- alpha-SnS [Pnma], temperature: 300, carriers: holes, doping: 19: r²SCAN ε_inf specified in the AMSET settings 12.4